Computed values

## B20 manganese silicide
PBE results
density of states within about 0.2 eV of the Fermi level: 0.657 states/eV per atom
spin polarisation near the Fermi level: -35.82 %
largest spin moment on one atom: 0.909 μB
observed: ordered moment 0.4 μB (B20, for Mn, approximate, low-temperature helical phase)

## VHfSe4 (Cmmm, #65)
WC results
density of states within about 0.2 eV of the Fermi level: 0.651 states/eV per atom
spin polarisation near the Fermi level: 81.85 %
largest spin moment on one atom: 1.253 μB

## ordered Hf0.75Ti0.25N (Pm-3m, #221)
WC results
density of states within about 0.2 eV of the Fermi level: 0.373 states/eV per atom

## V4CN3 (P3m1), -2.25% uniaxial strain along [11-20], other dimensions held
r2SCAN results
density of states within about 0.2 eV of the Fermi level: 0.623 states/eV per atom
energy relative to the unstrained cell: 4.784 meV/atom
uniaxial stress, positive in tension: -6.259 GPa

## Y2In (P63/mmc)
vdW-DF-cx results
density of states within about 0.2 eV of the Fermi level: 1.303 states/eV per atom

## cobalt monoboride (Pnma, #62), at 20 GPa
r2SCAN results
remark: doubtful
density of states within about 0.2 eV of the Fermi level: 0.141 states/eV per atom

## HfCa3CAs2 (P-6m2, #187)
PW91 results
remark: doubtful
density of states within about 0.2 eV of the Fermi level: 0.348 states/eV per atom

## Al4Ni2CoCu (Pmmm, #47), uniaxially strained by +1% along [010]
PBEsol results
density of states within about 0.2 eV of the Fermi level: 0.457 states/eV per atom
energy relative to the unstrained cell: 0.365 meV/atom
uniaxial stress, positive in tension: 1.075 GPa

## NbC (P63/mmc)
PBE results
density of states within about 0.2 eV of the Fermi level: 0.463 states/eV per atom
mean Fermi velocity: 4.939 10⁵ m/s

## Ba2CaIrO6 (Fm-3m)
r2SCAN results
remark: not the ground state; doubtful
density of states within about 0.2 eV of the Fermi level: 0.916 states/eV per atom

## V2Nb3CN4 (Amm2, #38), under biaxial strain of +1.5% in the (010) plane
r2SCAN results
density of states within about 0.2 eV of the Fermi level: 0.405 states/eV per atom
energy relative to the unstrained cell: 9.492 meV/atom
mean in-plane stress, positive in tension: 10.14 GPa

## SnCu4Mg (F-43m, #216), at 16 GPa
RPBE+D3 results
remark: doubtful
density of states within about 0.2 eV of the Fermi level: 0.136 states/eV per atom

## ordered Hf0.25Zr0.75N (Cmmm, #65)
r2SCAN results
density of states within about 0.2 eV of the Fermi level: 0.332 states/eV per atom

## GaAl (C2/m)
PBEsol results
remark: doubtful: the k-mesh, or the interpolation on it, may be too coarse
density of states within about 0.2 eV of the Fermi level: 0.387 states/eV per atom

## AuC6 (P6/mmm, #191)
optB88-vdW results
remark: doubtful: it relaxed to a cell whose proportions differ from the given one's by over 8%
density of states within about 0.2 eV of the Fermi level: 0.198 states/eV per atom

## AlRuLa2O6 (P4/mmm, #123)
PBE results
density of states within about 0.2 eV of the Fermi level: 0.353 states/eV per atom

## HfCo2Si2 (I4/mmm, #139), under biaxial strain of +2.4% in the (001) plane
PW91 results
density of states within about 0.2 eV of the Fermi level: 0.631 states/eV per atom

## NbHf2TiC4 (C2/m, #12), under biaxial strain of -1.6% in the (100) plane
r2SCAN results
density of states within about 0.2 eV of the Fermi level: 0.202 states/eV per atom
energy relative to the unstrained cell: 11.29 meV/atom
mean in-plane stress, positive in tension: -10.03 GPa

## Mn2PtFe (F-43m, #216)
AM05 results
density of states within about 0.2 eV of the Fermi level: 1.235 states/eV per atom
mean Fermi velocity: 1.812 10⁵ m/s
spin polarisation near the Fermi level: 37.89 %
largest spin moment on one atom: 2.841 μB

## CrY2CaO6 (R-3, #148), under biaxial strain of -3% in the (0001) plane
PBEsol results
density of states within about 0.2 eV of the Fermi level: 0.559 states/eV per atom
spin polarisation near the Fermi level: 100 %
largest spin moment on one atom: 1.841 μB
energy relative to the unstrained cell: 26.32 meV/atom
mean in-plane stress, positive in tension: -11.43 GPa

## CoTiHfSi2 (I-4m2, #119)
PW91 results
density of states within about 0.2 eV of the Fermi level: 0.803 states/eV per atom
spin polarisation near the Fermi level: 37.03 %
largest spin moment on one atom: 0.756 μB

## PdPtGeSi (P21/m, #11), under biaxial strain of +1% in the (100) plane
PBE results
density of states within about 0.2 eV of the Fermi level: 0.290 states/eV per atom

## CrCTe (Cmc21), on the lattice of MoCTe
PBE results
density of states within about 0.2 eV of the Fermi level: 0.449 states/eV per atom
spin polarisation near the Fermi level: 28.61 %
largest spin moment on one atom: 2.208 μB

## CoFe6Mn (P4/mmm, #123)
PBE results
density of states within about 0.2 eV of the Fermi level: 0.850 states/eV per atom
spin polarisation near the Fermi level: 27.12 %
shear modulus (Hill average): 95.02 GPa
Young's modulus (Hill average): 245.1 GPa
elastic constant C11: 274.1 GPa
elastic constant C12: 150.7 GPa

## FeCo (R-3m, #166)
PBE results
density of states within about 0.2 eV of the Fermi level: 1.340 states/eV per atom
mean Fermi velocity: 2.698 10⁵ m/s
spin polarisation near the Fermi level: -15.13 %
largest spin moment on one atom: 2.254 μB
observed: FeCo (CuZn type, Pm-3m): ordered moment 3 μB (for Fe, ordered state)

## CsCl-type CuY
LAK results
density of states within about 0.2 eV of the Fermi level: 0.581 states/eV per atom
mean Fermi velocity: 6.122 10⁵ m/s

## ordered Si0.5Sn0.5 (I-4m2, #119), at 1.5 GPa
PBEsol results
density of states within about 0.2 eV of the Fermi level: 0.391 states/eV per atom
mean Fermi velocity: 12.69 10⁵ m/s

## Th2Sn3Bi3 (R-3m), +3% uniaxial strain along [0001]
r2SCAN results
remark: doubtful
density of states within about 0.2 eV of the Fermi level: 0.630 states/eV per atom
energy relative to the unstrained cell: 4.710 meV/atom

## cobalt monosilicide (P63/mmc, #194), wurtzite input cell
r2SCAN results
density of states within about 0.2 eV of the Fermi level: 0.773 states/eV per atom

## CoRuAl2 (P4/mmm), -3% uniaxial strain along [001]
WC results
density of states within about 0.2 eV of the Fermi level: 0.609 states/eV per atom
mean Fermi velocity: 3.606 10⁵ m/s

## HfWC (P3m1)
vdW-DF2 results
density of states within about 0.2 eV of the Fermi level: 0.342 states/eV per atom
mean Fermi velocity: 2.156 10⁵ m/s
shear modulus (Hill average): 108.0 GPa
Young's modulus (Hill average): 277.7 GPa
elastic constant C11: 374.2 GPa
elastic constant C12: 137.9 GPa

## ordered W0.5Mo0.5Ru3 (P-6m2, #187), under biaxial strain of -4.5% in the (11-20) plane
PBE results
density of states within about 0.2 eV of the Fermi level: 0.982 states/eV per atom
energy relative to the unstrained cell: 110.0 meV/atom
mean in-plane stress, positive in tension: -27.04 GPa